| compound | symmetry | functional | remark | result |
|---|---|---|---|---|
| Au2Ga2Mg3 | Cmmm | DFT (r2SCAN) | - | ρ × λ (worst axis) 10.9 ×10⁻¹⁶ Ω m² |
| CuFe2O24P6Ti3 | P1 | r2SCAN+U | - | hull distance 33 meV atom⁻¹; mass per unit volume 3.37 g/cm^3 |
| CuPt3Sc2Si4 | P-4m2 | DFT (r2SCAN) | - | DOS at EF with SOC 0.44 per eV per atom; cohesive energy with SOC 5.51 eV per atom |
| Mg5ZrAu4 | P4/mmm | DFT (r2SCAN) | metallic, and in good metals electrons carry most of the heat | Pugh ratio (K/G) 2.30; longitudinal acoustic velocity 3.87 km s⁻¹; transverse speed of sound 2.03 km s⁻¹; Debye-averaged speed of sound 2.27 km s⁻¹; θD 256 K; minimum lattice thermal conductivity 0.63 W/(m·K) |